First-principles data

HSE gives an unsaturated bond on a Si atom bonded to three O atoms, close to the interface of SiO<sub>2</sub> on Si(110) (4.3 Å into the amorphous SiO2 from interface 2, total charge 0, reaction: Si• + NH3 → Si-NH2 + H) (remark: one path at one site in one model; the bonds that change differ from those named; an end point may not be fully relaxed; not checked against measurements) an apparent activation energy relative to the separated neutral dangling bond and gas-phase NH<sub>3</sub> of 0.45 eV and a final-state energy relative to the isolated neutral dangling bond and gas-phase NH<sub>3</sub> of 0.07 eV.
RPBE//rev-vdW-DF2 predicts that the reaction Al(CH3CH(CH2)CH3)* + H* → Al* + CH3CH(CH3)CH3* on Al/Cu-terminated η2-CuAl(001) (axes b < c < a) (remark: this method puts whole depositions too far uphill) has a reaction energy for separately adsorbed reactants and products of -0.19 eV.
HSE gives the oxygen interstitial complexed with phosphorus replacing silicon in beta-N<sub>4</sub>Si<sub>3</sub> (total spin moment of 0 μB in the +1 charge state and 1 μB in the 0 charge state, with a metastable structure in the +1 charge state) (remark: it has rearranged away from the named sites; the pair isn't bound at some charges) an offset ΔQ of the potential energy curve minima for charge states +1 and 0 of 4.00 amu^½ Å and a maximum atomic displacement between charge states +1 and 0 of 0.75 angstrom.
r2SCAN+rVV10 gives Pt on free-standing pristine 1L 1H-WSe<sub>2</sub> under +2% biaxial strain (tensile) (remark: this method missed its lab check; the top is a crossing of two electronic states) an E<sub>TS</sub> − E<sub>free</sub> atom for penetration through the sheet of -1.12 eV and a transition-state energy for passing through the sheet, relative to bulk Pt of 4.99 eV.
harmonic transition-state theory on RPBE//rev-vdW-DF2 gives breakdown of CCHCO already adsorbed on iridium (100) into CHC* and CO* a log10(k<sub>1</sub>/s⁻¹), forward step, T = 200 °C of 11.0, a log10(k<sub>1</sub>/s⁻¹), forward step, T = 300 °C of 11.4, a log10(k<sub>1</sub>/s⁻¹), forward step, T = 400 °C of 11.7 and a log10 of the reverse rate constant in s⁻¹ at 300 °C, per site at unit coverages of -1.4.
r2SCAN+rVV10 gives the band of the bend of CH bonded to two C and two Mo (mixed with the bend of CH bonded to two C and Mo; C-C stretch of CH bonded to two C and Mo; the 4th highest in wavenumber of 7 such; 2 modes per cell) at the reacting site after the step RuCp2 → Ru(C5H5)* + C5H5* on Mo(110) (clean) (1.1 nm² per periodic cell) (remark: such values missed their lab check in r2SCAN+rVV10; the product may have lower forms) a harmonic freq. (intensity-weighted avg.) of 1037 cm-1.
r²SCAN predicts that a Ga atom (bonded to 4 O; to 5 O without the defect; 2.23 Å from the defect) at an O vacancy (charge +2; the missing O was bonded to 1 Ga and 3 Zn; nearest metals Ga at 2.2 Å, Zn at 2.7 Å, Zn at 2.8 Å, Zn at 2.8 Å and Zn at 3.1 Å) in amorphous GaZnO_x (Ga/Zn = 1/1) (remark: such values missed their lab check; a learned potential made the glass; includes a lasting rearrangement of the glass) has a ⁷¹Ga NMR quadrupolar coupling parameter C_Q of 19.3 MHz and an EFG asymmetry parameter η of 0.32.
HSE gives zinc replacing titanium in anatase O<sub>2</sub>Ti in I4<sub>1</sub>/amd, No. 141 (net charge -1, spin state S = 1/2, defect symmetry ~C2v) (remark: this charge is never the stable one) a summed spin population Σρ(O) of 1.05 electrons, a summed spin population Σρ(Ti) of -0.06 electrons and a summed spin population Σρ(Zn) of 0.00 electrons.
r²SCAN gives a nitrogen interstitial complexed with germanium replacing aluminum in wurtzite AlN in P6<sub>3</sub>mc, No. 186 (charge -2, Cs symmetry, local vibrational mode: the 2nd highest of 2) (remark: may lie within the host's longitudinal optical band) a ν<sub>harm</sub>(¹⁵N) − ν<sub>harm</sub>(¹⁴N) for isotopic substitution of the defect N of -12.9 cm-1.
r2SCAN ΔSCF predicts that an In atom (with a share of the trapped electrons; neighbours O at 2.10, 2.16, 2.18 and 2.20 Å; nearest metal Zn at 3.10 Å; 1.94 Å from the defect) at an O vacancy (charge 0; the missing O was bonded to 3 In and 1 Zn; nearest metals Zn at 1.9 Å, In at 1.9 Å, In at 2.1 Å, In at 2.3 Å and Ga at 3.3 Å) in amorphous indium gallium zinc oxide with an atomic ratio of In:Ga:Zn = 2:1:3 (remark: not checked against measurements; a learned potential made the glass) has a core-electron binding energy shift ΔCEBE of In 3d from the In mean in the defect-free film of -0.35 eV.
r²SCAN predicts that cleavage on the (10-10) plane of SiC in P63mc (6H polytype, a cut that shares one atomic plane's atoms between the two sides, with Si and C outermost on both sides) (remark: not checked against measurements; this cut was chosen for its relaxed work, and a flat one may break fewer bonds) has a maximum traction under rigid separation of 57.2 GPa and an opening displacement at peak traction of 0.54 angstrom.
BEEF-vdW on rescaled rev-vdW-DF2 geometries gives Pt_Ti in TiSi<sub>2</sub>(131) (C54 phase, Si/Ti termination, site depth 2.8 Å) (axes chosen so that a < b < c) (remark: the same calculation in rev-vdW-DF2 missed its lab check on pure metals) a substitutional formation energy E<sub>form</sub> (Pt supplied by solid platinum, Ti removed to solid titanium) of 1.22 eV and a solute segregation energy (zero at the corresponding site 4.6 Å deep, negative where this site is more stable) of 0.29 eV.
PBEsol ΔSCF on r2SCAN+rVV10 geometries predicts that a Zr atom (in C6H18N3Zr; bonded to 3 N, and to 2 O of the surface) of the adsorbed product of the step O-H* + Zr(NMe2)4 → O-Zr(NMe2)3* + HNMe2 on hydroxylated wurtzite ZnO(10-10) (OH_t 3.0 nm⁻², OH_br 3.0 nm⁻², H<sub>2</sub>O 3.0 nm⁻²) (adsorbed at an areal density of 0.75/nm²) (remark: its lab check passed, but had no case like this; its calibration, in a metal, may not carry over; the product may have lower forms; less sure for a transition metal in a compound) has a Zr 3d5/2 binding energy (referenced to the vacuum level of the adsorbate-free surface, calibrated to one measured line) of 184.71 eV.
r²SCAN gives a substitutional niobium atom in Zr in P6<sub>3</sub>/mmc, No. 194 a μ(Nb) of 0 μB, a relaxation volume ΔV<sub>rel</sub> of -5.8 Å^3 and a minimum Nb-Zr distance of 3.14 angstrom.
RPBE predicts that Rh segregant at the N-terminated Cu(111)/TiN(111) coincidence interface (solute coverage 1 atom per 0.66 nm², 4:3 coincidence cell, 30° rotation, TiN strained -2.4% and -2.4%) (remark: the same calculation in r2SCAN missed its lab check; an idealized interface, with no sites tried inside the TiN) has a Rice-Wang change in cleavage work per impurity atom (negative when embrittling), impurity left on the Cu side of the cleaved interface of 0.09 eV.
r²SCAN predicts that niobium replacing strontium in cubic O<sub>3</sub>SrTi has a nearest-neighbor Nb-O distance (charge state +3) of 1.96 angstrom, an off-center distance of the Nb dopant, charge state +3 of 0.59 angstrom, a nearest-neighbor Nb-O distance (charge state +2) of 2.04 angstrom and an off-center distance of the Nb dopant, charge state +2 of 0.84 angstrom.